First-principles data

Crystal; Symmetry; Functional; Cell volume per atom [Å^3/atom]
Lu4Y2O9; R3; PBEsol; 12.7